Ga1 O4 Zn3 (I-42m), neutral Ga vacancy (VGa), 32-atom cell
functional: LDA
density of states within about 0.4 eV of the Fermi level: 0.049 states/eV per atom

Ba2 Cu2 Se5 Th1 (C2/m), (010) facet, 6.3 Å film
functional: SevenNet-0 (machine-learned potential)
surface energy: 0.56 J/m2

rhombohedral Bi (R-3m), Rh substituting for Bi, 1 in 32
functional: r²SCAN
substitution energy: 0.99 eV

Cs4 La4 S1 Se3 Te4 (R3m)
functional: SG4
energy of mixing from LaCsSeTe and LaCsSTe in the R3m structure: 0.955 meV/atom

Ag4 Ni1 Sc5 (P4/mmm), (110) facet, 9.3 Å film
functional: PET-OMat-S (machine-learned potential)
surface energy: 1.01 J/m2

Hf3Ti2S2Se8 (C2/m)
functional: rVV10
density of states within about 0.4 eV of the Fermi level: 0.255 states/eV per atom

Sr3NBi (Pm-3m), Ge substituting for N, 1 in 7
functional: PET-OMat-S (machine-learned potential)
substitution energy: 2.49 eV

In2Ti2O7 (C2/m), P substituting for O (2-fold site), 1 in 21
functional: vdW-DF
remark: doubtful: it includes the strain energy of another functional's geometry
substitution energy: 6.47 eV